Calculated properties

formula, space group, case, functional, result
hexagonal NbSi2, -, "uniaxially strained by +3% along [1-100], zero transverse strain", PET-OMat-S (machine-learned potential), "E_strain 12.41 meV/atom; σ (uniaxial, tension positive) 8.533 GPa"
InGa3SeS3, P3m1, +1.6% biaxial strain in the (0001) plane, optB88-vdW, E_strain 3.906 meV/atom; mean in-plane stress (negative in compression) 1.551 GPa
HfSnSe4, "P-3m1, #164", "biaxial ε∥ = +1.6%, (0001) plane", MACE-MPA-0+D3(BJ) (machine-learned potential), E_strain 4.968 meV/atom; mean in-plane stress (negative in compression) 1.904 GPa
WS2, "P63/mmc, #194", "biaxial ε∥ = +1%, (0001) plane", PBE+D3(BJ), E_strain 3.088 meV/atom; mean in-plane stress (negative in compression) 2.922 GPa
Fe2Pt3Ni, "P2/m, #10", under +1.5% shear between [001] and [010], MACE-MPA-0 (machine-learned potential), E_strain 0.776 meV/atom; shearing stress (τ) 1.192 GPa
LiBO2, P21/c, "-1.5% biaxial strain in the (001) plane, other dimensions held", PET-MAD-S 1.6 (machine-learned potential), E_strain 3.789 meV/atom; mean in-plane stress (negative in compression) -4.471 GPa
Ba10InAl10Bi, "Pmm2, #25", "biaxial ε∥ = +1.6%, (001) plane", SevenNet-l3i5 (machine-learned potential), E_strain 2.166 meV/atom; mean in-plane stress (negative in compression) 0.658 GPa
B20 NiSi, P213, -1.2% biaxial strain in the (001) plane, CHGNet 0.3.0 (machine-learned potential), E_strain 0.917 meV/atom; mean in-plane stress (negative in compression) -0.523 GPa
ThGeSe, "I4/mmm, #139", [100] axis strained uniaxially by +1.2%, PET-OMat-S (machine-learned potential), "E_strain 1.469 meV/atom; σ (uniaxial, tension positive) 1.608 GPa"
CsCl-type RuSi, "Pm-3m, #221", [001] axis strained uniaxially by -4.5%, PBEsol, "E_strain 40.59 meV/atom; σ (uniaxial, tension positive) -23.91 GPa"
In5P3As2, R3m, -2.4% biaxial strain in the (0001) plane, PET-OMat-S (machine-learned potential), E_strain 12.33 meV/atom; mean in-plane stress (negative in compression) -3.048 GPa
Ca5Ga2As6, "Pbam, #55", "biaxial ε∥ = +2.4%, (100) plane", PBEsol, E_strain 9.946 meV/atom; mean in-plane stress (negative in compression) 2.805 GPa
ordered Hf0.5Zr0.5O2, "Pmmn, #59", "biaxial ε∥ = +1.6%, (001) plane", PBE, E_strain 9.232 meV/atom; mean in-plane stress (negative in compression) 8.314 GPa
inverse trirutile Mn2TeO6, "P42/mnm, #136", [110] axis strained uniaxially by -2%, MACE-MPA-0 (machine-learned potential), "E_strain 2.527 meV/atom; σ (uniaxial, tension positive) -3.327 GPa"
CdZnO2, P3m1, -1% biaxial strain in the (0001) plane, r2SCAN, E_strain 1.253 meV/atom; mean in-plane stress (negative in compression) -1.475 GPa
ordered Sc0.75Al0.25N, "P21/m, #11", "-3.6% (001) biaxial strain, out-of-plane dimension fixed", PBEsol, E_strain 52.24 meV/atom; mean in-plane stress (negative in compression) -23.56 GPa
ordered Si0.5Ge0.5, "Cm, #8", "biaxial ε∥ = +0.8%, (010) plane", PBE, E_strain 1.517 meV/atom; mean in-plane stress (negative in compression) 1.359 GPa
beta-Sn3N4, "P63/m, #176", "biaxial ε∥ = -2%, (11-20) plane", PBE, E_strain 7.453 meV/atom; mean in-plane stress (negative in compression) -3.406 GPa
ordered PdNiGe0.5Si1.5, "Pm, #6", "biaxial ε∥ = +0.75%, (001) plane", MACE-MPA-0 (machine-learned potential), E_strain 0.914 meV/atom; mean in-plane stress (negative in compression) 1.384 GPa
HfMo3N4, P2/m, +4.5% shear strain between [001] and [010], SevenNet-0 (machine-learned potential), E_strain 7.308 meV/atom; shearing stress (τ) 4.990 GPa
NaMnVF6, "P42nm, #102", "biaxial ε∥ = +0.5%, (001) plane", CHGNet 0.3.0 (machine-learned potential), E_strain 0.161 meV/atom; mean in-plane stress (negative in compression) 0.374 GPa
Al2CTe, R3m, -2% uniaxial strain along [1-100], SevenNet-l3i5 (machine-learned potential), "E_strain 2.549 meV/atom; σ (uniaxial, tension positive) -2.178 GPa"
ordered Sn1.5Ge1.5N4, "P-6, #174", "-3% (0001) biaxial strain, out-of-plane dimension fixed", PBEsol, E_strain 19.61 meV/atom; mean in-plane stress (negative in compression) -7.663 GPa
Li4AgF5, "C2/m, #12", "biaxial ε∥ = +0.75%, (001) plane", PET-MAD-S 1.6+D3(BJ) (machine-learned potential), E_strain 0.373 meV/atom; mean in-plane stress (negative in compression) 0.808 GPa
CoNiCu, "Cm, #8", "uniaxially strained by -3% along [010], zero transverse strain", EAM (force field), "E_strain 9.473 meV/atom; σ (uniaxial, tension positive) -9.506 GPa"
h-BN, P63/mmc, -1.6% uniaxial strain along [1-100], rev-vdW-DF2, "E_strain 6.232 meV/atom; σ (uniaxial, tension positive) -13.77 GPa"
2H-WSe2, P63/mmc, "-4.5% biaxial strain in the (0001) plane, other dimensions held", PBE+D3(BJ), E_strain 67.15 meV/atom; mean in-plane stress (negative in compression) -13.22 GPa
Li3CuB4C4, "P2/m, #10", [001] axis strained uniaxially by +1.5%, PBE, "E_strain 0.298 meV/atom; σ (uniaxial, tension positive) 0.965 GPa"
GeSi3, P3m1, +1% biaxial strain in the (10-10) plane, GFN1-xTB (tight binding), E_strain 2.229 meV/atom; mean in-plane stress (negative in compression) 1.564 GPa
InAlNSb, "R3m, #160", "+2% (0001) biaxial strain, out-of-plane dimension fixed", MACE-MPA-0 (machine-learned potential), E_strain 6.622 meV/atom; mean in-plane stress (negative in compression) 2.300 GPa
ordered Sc0.5In0.125Al0.25Ga0.125N, "P2/m, #10", [010] axis strained uniaxially by +1%, PET-MAD-S 1.6+D3(BJ) (machine-learned potential), "E_strain 1.208 meV/atom; σ (uniaxial, tension positive) 3.839 GPa"
Hf4AuAgAl6, "C2/m, #12", "+2% (001) biaxial strain, out-of-plane dimension fixed", MACE-MPA-0 (machine-learned potential), E_strain 14.11 meV/atom; mean in-plane stress (negative in compression) 6.022 GPa